DFT results

Formula & Space group & Case & Theory & Energy of formation [eV per atom] & measured \\
\hline
InSi6 & P-3m1 & - & r2SCAN & 0.01 & - \\
nickel copper silicide (NiCuSi2) & P-42m & - & r2SCAN & -0.26 & - \\
strontium bismuth oxide (Sr3BiO5) & P1 & - & r2SCAN & -2.42 & - \\
zinc scandium oxide (Zn2Sc2O5) & P63/mmc & - & r2SCAN & -2.76 & - \\
MgSiO3 & Fddd & - & r2SCAN & -2.87 & MgSiO3 (orthoenstatite, Pbca): formation enthalpy -1546 kJ/mol, or -3.2052 eV/atom (298 K) \\
ZnRh2SiS6 & C2/m & - & r2SCAN+rVV10 & -0.67 & - \\
Si10B11 & P-1 & non-spin-polarized & r2SCAN & 0.09 & - \\
calcium nickel cobalt nitride (Ca2NiCoN2) & P42/mnm & - & PBEsol & -0.72 & - \\
Be4Si3CN8 & P1 & - & r2SCAN & -1.11 & - \\
Cr4Sb2P3 & Pmn21 & - & r2SCAN+rVV10 & -0.38 & - \\
La2SiN2S2 & P21 & - & r2SCAN+rVV10 & -1.81 & - \\
ruthenium iridium oxide (Ru2IrO7) & Pnma & - & r2SCAN+rVV10 & -1.04 & - \\
In2GeO2 & P-421m & - & r2SCAN & -1.23 & - \\
bismuth copper oxide (BiCu3O4) & Ibam & - & r2SCAN+rVV10 & -0.76 & - \\
titanium molybdenum silicide (TiMoSi2) & Cm & non-spin-polarized & r2SCAN & -0.42 & - \\
BaTi2O4 & Pmma & - & r2SCAN+U & -3.09 & - \\